DFT results

| Crystal | Case | Functional | Remark | Result |
|---|---|---|---|---|
| Si(111):H (one H per top-layer Si) | reaction Si-H* + MgCp2 → Si-Mg(C5H5)* + CpH (ligand exchange on a hydrogen-ended surface), 1.15 nm² surface cell | HSE06-D3(BJ)//r²SCAN+rVV10 with a ωB97M-V cluster correction | not checked against measurements | reactant E_ad (negative for exothermic adsorption) -0.46 eV; reaction energy from separated reactants to separated products 0.55 eV; reaction energy from isolated reactants to adsorbed products (before desorption) 0.12 eV; ΔE for desorption of the volatile product 0.43 eV |
| β-Si3N4(0001) with 6.0 surface NH2 and 6.0 surface NH species per square nanometre | reaction N-H* + ZrCp(NMe2)3 → N-Zr(C5H5)(NMe2)2* + HNMe2 (first ligand exchange), surface cell area 1.50 nm² | HSE06-D3(BJ)//r²SCAN+rVV10 | not checked against measurements | pre-reaction adsorption energy, negative when bound -0.97 eV; reaction energy from separated reactants to separated products -0.64 eV; energy of the separated products relative to the separated reactants, at the best site found -0.71 eV; reaction energy from separated reactants to adsorbed products, before desorption -0.17 eV |
| unpassivated MgO(100) surface | etch step *Mg + *OH + HCl(g) → *Mg-Cl + H2O(g) (HCl turning OH into H2O; once the site has reacted with 1 HCl), 1.41 nm² supercell | rev-vdW-DF2//r²SCAN+rVV10 | not checked against measurements | initial-state adsorption energy E_ad (negative for binding) -0.68 eV; reaction energy from separated reactants to separated products 0.58 eV |
| α-cristobalite SiO2(101) slab terminated by 4.9 single Si–OH groups per nm² of surface | etch step (*O)3Si(CH3) + HF(g) → (*O)2SiF(CH3) + *OH (HF breaking the Si-O back bond), 1.63 nm² supercell | RPBE//r²SCAN+rVV10 | not checked against measurements | initial-state adsorption energy E_ad (negative for binding) -0.32 eV; ΔE (separated reactants → product) 1.20 eV; energy of reaction from isolated reactants to product at the most favorable site sampled -0.05 eV |
| H-covered 4H-SiC(0001) with bilayer steps | reaction CH3(g) + H* → CH4(g) (abstraction by a radical) at a surface C atom at a step's edge, 2.62 nm² cell | rev-vdW-DF2//r²SCAN+rVV10 | not checked against measurements | pre-reaction adsorption energy, negative when bound -0.17 eV; reaction energy from separated reactants to separated products -0.36 eV; reaction energy from separated reactants to adsorbed products, before desorption -0.50 eV; energy cost of desorbing the gaseous product from the surface 0.15 eV |
| Cl/Ge(100)-(2×1) with Cl-Ge-Ge-Cl dimers | etch step (*Ge)2(*GeCl)GeCl + H2O(g) → (*Ge)2GeCl(OH) + *GeHCl (H2O breaking the Ge-Ge dimer bond), 1.28 nm² supercell | HSE06-D3(BJ)//r²SCAN+rVV10 with a ωB97M-V cluster correction | not checked against measurements | initial-state adsorption energy E_ad (negative for binding) -0.35 eV; ΔE (separated reactants → product) 0.55 eV |
| (2×1)-reconstructed Si0.5Ge0.5(100) surface with each dimer atom terminated by one fluorine atom | etch step (*Ge)(*GeF)(*Si)SiF + HF(g) → (*GeF)(*Si)SiF2 + *GeH (HF breaking the Si-Ge back bond), silicon atom with starting bonds of 1.59 Å to fluorine, 2.35 Å to silicon and 2.39 and 2.47 Å to germanium, losing the 2.39 Å bond, 1.22 nm² simulation cell | HSE06-D3(BJ)//r²SCAN+rVV10 with a ωB97M-V cluster correction | not checked against measurements; one random arrangement of the alloy | initial-state adsorption energy E_ad (negative for binding) -0.48 eV; ΔE (separated reactants → product) -0.61 eV |
| hydroxylated m-ZrO2(-111) with 4.5 bridging OH groups per nm² | reaction O-Hf(NMe2)3* + H2O → O-Hf(NMe2)2(OH)* + HNMe2 (co-reactant's ligand exchange; following O-H* + Hf(NMe2)4 → O-Hf(NMe2)3* + HNMe2; the grafted Hf is bonded to two O of the surface), surface cell area 1.33 nm² | r²SCAN+rVV10 | not checked against measurements | pre-reaction adsorption energy, negative when bound -1.25 eV; reaction energy from separated reactants to separated products -0.72 eV; energy of the separated products relative to the separated reactants, at the best site found -0.84 eV; reaction energy from separated reactants to adsorbed products, before desorption -0.98 eV; energy cost of desorbing the gaseous product from the surface 0.26 eV |